DFT results

La₂ThO₃I₃ [C2/m]
functional: r²SCAN+rVV10
mass density: 6.76 g/cm³
energy above the convex hull of competing phases: 78 meV atom⁻¹
crystal binding energy relative to isolated atoms: 6.01 eV atom⁻¹
DOS at the Fermi level: 0.59 per eV per atom